Crystal & Case & Method & Remark & Transition level above the valence band top at -2% biaxial strain in the (001) plane in the most favourable orientation (+2/+1) [eV] & Transition level above the valence band top at +2% biaxial strain in the (001) plane in the most favourable orientation (+2/+1) [eV] & Transition level above the valence band top at -1% strain under uniaxial stress along [110] in the most favourable orientation (+2/+1) [eV] & Transition level above the valence band top at +1% strain under uniaxial stress along [110] in the most favourable orientation (+2/+1) [eV] \\
\hline
Si & $\mathrm{Os_{i}}$ center, most favourable atomic arrangement for each defect charge & HSE & a charge isn't stable at this strain & -0.160 & -0.195 & -0.075 & -0.031 \\